| formula | space group | functional | calculated energy band gap [eV] |
|---|---|---|---|
| monoclinic In₂PAs | P2₁/m | GAM | 0.0 |